First-principles data

[PBEsol] Ga5NPAs3 (Imm2) (remark: doubtful: the gap is so narrow that the bands may be crossed or inverted): computed smallest direct gap = 0.086 eV
[AM05] Ca2YAu2AgIn3 (Cm): density of states within about 0.4 eV of the Fermi level = 0.505 states/eV per atom
[PBEsol] ordered LaSe0.8S0.2(1 0 0) surface (I4/mmm), 8.5 Å thick film (remark: doubtful): density of states within about 0.2 eV of the Fermi level = 0.738 states/eV per atom
[rVV10] InGaSe3 (C2/m), two-dimensional structure, 1-layer: formation energy = -0.39 eV per atom
[r²SCAN-L] VIr3In2 (P4/mmm): density of states within about 0.2 eV of the Fermi level = 0.722 states/eV per atom
[PBEsol] TiRhCu (I4mm), (110) surface, 4.4 Å film: density of states within about 0.2 eV of the Fermi level = 0.974 states/eV per atom
[PBEsol] HgRhF6 (R-3), neutral Hg vacancy, periodic cell with 32 atoms: density of states within about 0.4 eV of the Fermi level = 0.494 states/eV per atom, spin polarisation near the Fermi level = -76.63 %, net spin moment of the cell = 6 μB, largest spin moment on one atom = 0.851 μB
[HISS] NaLiSiH6 (P312), neutral Na antisite on the Li site, periodic cell with 72 atoms: computed widest gap near the Fermi level = 3.886 eV, computed gap between filled and empty levels = 3.886 eV
[LDA] AlPSSe3 (P1), neutral S vacancy, 36-atom supercell, referenced to the pure elements (remark: doubtful: it includes the strain energy of another functional's geometry): formation energy = 1.97 eV
[HISS] Zr3Cr8Al (P3m1), neutral Zr vacancy (next to 12 Cr and 4 Zr), periodic cell with 36 atoms: density of states within about 0.4 eV of the Fermi level = 0.676 states/eV per atom
[PBEsol] Sc2SiS, thin film exposing the (11-20) face, approx. thickness: 7 Å, orientation: {110} (parent cubic basis), substitution: Y for outermost Sc: mean distance to the nearest neighbour = 2.610 Å, height between the outermost atoms = 6.150 Å, distance from a replaced site to the nearest atom of the rest of the film = 2.575 Å
[PBEsol] VRu3Si2 (P4/mmm), neutral Ru vacancy (14-fold site), periodic cell with 24 atoms: density of states within about 0.4 eV of the Fermi level = 0.568 states/eV per atom, net spin moment of the cell = 0.000 μB, largest spin moment on one atom = 0.000 μB
[HISS] GeBiSbTe4 (P2), neutral Sb antisite on the Bi site (site 1 of 2), periodic cell with 28 atoms (remark: doubtful): computed widest gap near the Fermi level = 0.460 eV, computed gap between filled and empty levels = 0.460 eV; vs experiment: undoped GeBiSbTe4 (trigonal, R-3m): band gap = 0.2 eV
[HSE06] ordered In0.75Al0.25Sb(1 0 0) surface (C2/m), 21.0 Å thick film: computed band gap = 0.00 eV
[r²SCAN+SOC] Ag12Ga3Sn (P4/mmm), neutral Ag vacancy (site 2 of 5), periodic cell with 32 atoms (remark: doubtful): density of states within about 0.4 eV of the Fermi level = 0.352 states/eV per atom
[WC] Hf2Nb2VC5 (R-3m), neutral Hf vacancy, periodic cell with 40 atoms: density of states within about 0.4 eV of the Fermi level = 0.338 states/eV per atom
[r²SCAN+D3(BJ)-ATM] MgTiN2(11-20) surface (R-3m), 4.5 Å thick film: surface energy = 3.31 J/m²
[r2SCAN] Au3InSb2 (I4/mmm), (110) surface, 5.6 Å film: density of states within about 0.2 eV of the Fermi level = 0.546 states/eV per atom
[r2SCAN] Fe2Ir (C2/m), (110) surface, 10.5 Å film: mean distance to the nearest neighbour = 2.488 Å, distance between the film's outermost nuclei = 9.950 Å, shortest distance between two atoms = 2.404 Å
[r²SCAN+SOC] ZrAu3(1 0 0) surface (Pmmn), 9.6 Å thick film: density of states within about 0.2 eV of the Fermi level = 0.619 states/eV per atom
[r2SCAN] La3Te2S (P-3m1), neutral La vacancy (next to 6 Te), 24-atom cell: density of states within about 0.4 eV of the Fermi level = 0.513 states/eV per atom
[r2SCAN] CaCo3V4O12 (Im-3), neutral V vacancy, 40-atom cell: mean outward shift of the defect site's first shell of neighbours = 0.159 Å, largest shift of a host atom = 0.387 Å
[rev-vdW-DF2] Zr2Sn3S3Se7 (P1), neutral Sn vacancy (site 1 of 3), 30-atom supercell, referenced to the pure elements (remark: doubtful: it includes the strain energy of another functional's geometry): formation energy = 3.53 eV
[r2SCAN] Cs3GaAs2 (C2/c): density = 3.751 g/cm³, mean distance to the nearest neighbour = 2.988 Å, lattice constant a = 11.33 Å, lattice constant b = 10.38 Å, lattice constant c = 9.821 Å, β of the conventional cell = 108.6 °
[GAM] ordered Zr0.5Ti1.5VC3 (C2/m): computed band gap = 0.00 eV
[HISS+SOC] ordered Mg0.5Hg0.5Te(1 0 0) surface (Pmn2_1), 11.5 Å thick film: electron affinity = 3.71 eV
[PET-OMat-S+D3(BJ) (machine-learned potential)] Mg2Zn2Te3Se (Pm): bulk modulus = 45 GPa
[r²SCANh] delafossite CuInO2 (R-3m), P substituting for In, 1 in 7: computed widest gap near the Fermi level = 1.805 eV, computed gap between filled and empty levels = 1.805 eV
[HSE06] CsIn5S8 (C2/m), neutral In vacancy (site 2 of 3), periodic cell with 28 atoms (remark: doubtful): computed widest gap near the Fermi level = 0.872 eV
[r2SCAN] NiAgCu3 (Cm): volume = 12.5 Å³ per atom
[HSE06] Fe2GeO5(0 0 1) surface (Cmcm), 14.2 Å thick film: computed band gap = 1.89 eV
[rVV10] Cd2ZnS3 (P6_3mc), Hg on the Zn site, substituted fraction x = 1/6 (remark: doubtful: it includes the strain energy of another functional's geometry): substitution energy = 1.27 eV